First-principles data

MoPd$_{2}$Au (space group R-3m, #166) by r²SCAN -> molybdenum 4d occupation number per atom 5.1, Mo 4d-band center vs. E$_{F}$ (occupied states) -2.72 eV, palladium 4d occupation number per atom 9.3, Pd 4d-band center vs. E$_{F}$ (occupied states) -3.09 eV, gold 5d occupation number per atom 9.7, Au 5d-band center vs. E$_{F}$ (occupied states) -4.46 eV
BaGaGe (space group P6$_{3}$/mmc, #194) by r²SCAN -> germanium 4s occupation number per atom 1.4, Ge 4s-band center vs. E$_{F}$ (occupied states) -8.79 eV, germanium 4p occupation number per atom 3.3, Ge 4p-band center vs. E$_{F}$ (occupied states) -2.75 eV